{"formula": "monoclinic NbCrTi4Si2C8", "sg": "No. 6", "xc": "r2SCAN", "average Cr-site bond length (4 nearest neighbors) [Å]": 1.958}
{"formula": "orthorhombic Cd4SeSPo2", "sg": "No. 40", "xc": "HISS", "theoretical Eg [eV]": 0.77}
{"formula": "L12 titanium trialuminide", "sg": "No. 221", "case": "uniaxial strain ∥ [110]: -3%, transverse dimensions constant", "xc": "EAM (force field)", "remark": "without LO-TO splitting", "highest Γ-point phonon frequency [cm-1]": 437}
{"formula": "orthorhombic TaNbMo2", "sg": "No. 47", "xc": "SOGGA", "V/N [A^3/atom]": 16.2}
{"formula": "TiMnO4", "sg": "P21/c", "case": "-1% biaxial strain in the (001) plane", "xc": "PBEsol", "V/N [A^3/atom]": 9.6}
{"formula": "orthorhombic Fe4CoPt3B4", "sg": "No. 38", "xc": "r2SCAN", "formation energy [eV per atom]": -0.12}
{"formula": "tetragonal In2CS", "sg": "No. 122", "case": "+3% uniaxial deformation along [110]", "xc": "r2SCAN", "theoretical Eg [eV]": 0.84}
{"formula": "trigonal InSiS3", "sg": "No. 162", "xc": "HSE06+D3", "a-axis length [Å]": 6.189, "cell parameter along the c axis [Å]": 6.712, "mass per unit volume [g/cm^3]": 3.566, "mean nearest-neighbour distance [Å]": 2.235, "shortest bond length from Si to its first coordination sphere [Å]": 2.129, "distance from Si to its farthest first-shell neighbor [Å]": 2.244}
{"formula": "orthorhombic Cu2InSn", "sg": "No. 38", "xc": "PBEsol", "near-Fermi-level density of states (DOS, window half-width ≈ 0.2 eV) [states/eV per atom]": 0.307, "mean magnitude of the group velocity on the Fermi surface [10⁵ m/s]": 11.43, "VRH shear modulus G [GPa]": 34.84, "polycrystalline Young's modulus (Hill) [GPa]": 92.50, "relative energy vs. the Pmmn polymorph [meV/atom]": 21.26, "ν (Hill average)": 0.328}
{"formula": "tetragonal Pt5Ni3", "sg": "No. 123", "case": "(110)-layered antiferromagnetic order", "xc": "vdW-DF2", "remark": "doubtful: it includes the strain energy of another functional's geometry", "E − E(FM start) [meV per Ni atom]": 58.41}
{"formula": "rhombohedral Pb2SiGe2", "sg": "No. 160", "xc": "PBEsol", "V/N [A^3/atom]": 27.8}
{"formula": "tetragonal CsAgCdSe2", "sg": "No. 119", "xc": "SevenNet-0 (machine-learned potential)", "elastic constant C44 [GPa]": 5.63, "ν (Hill average)": 0.298, "longitudinal sound speed in the polycrystalline material [km/s]": 2.058, "aggregate shear-wave velocity VS [km/s]": 1.103, "elastic Debye temperature θD [K]": 116.9}
{"formula": "rhombohedral AgYIn2I6", "sg": "No. 146", "xc": "r2SCAN", "remark": "doubtful", "reciprocal of the direction-averaged inverse hole effective mass [mₑ]": 1.357}
{"formula": "PbHgS2", "sg": "P4/mmm", "xc": "PBEsol", "theoretical Eg [eV]": 0.00}
{"formula": "rhombohedral Zr2AgGa3", "sg": "No. 166", "xc": "MN12-SX", "near-Fermi-level density of states (DOS, window half-width ≈ 0.2 eV) [states/eV per atom]": 0.330}
{"formula": "hexagonal Sr2NiCu", "sg": "No. 194", "xc": "r2SCAN+rVV10", "near-Fermi-level density of states (DOS, window half-width ≈ 0.2 eV) [states/eV per atom]": 0.750}